## Al₂Au₂Sn (P3m1)
r2SCAN results
E_form: -0.04 eV per atom

## Sr₃Sc₂HfO₉ (P3̄m1)
SCAN+rVV10 results
remark: doubtful: it includes the strain energy of another functional's geometry
E_form: -3.34 eV per atom